Simulation summary

* rutile SnO2 (space group P4_2/mnm), N_O center, uncharged, spin magnetic moment 1 μ_B: r2SCAN d_NN(N–Sn) 2.10 Å, bond-stretching force constant k between N and its nearest Sn neighbor 10.4 eV/Å², N–Sn distance (2nd to 3rd nearest Sn atoms) 2.11 Å, k_stretch(N–Sn) for the 2nd–3rd closest Sn atoms to N 9.4 eV/Å², d_NN(N–O) 2.67 Å, bond-stretching force constant k between N and its nearest O neighbor 4.5 eV/Å²